Simulation summary

BeAl10O16 (R3m) | DFT-r2SCAN | formation energy: -3.3 eV per atom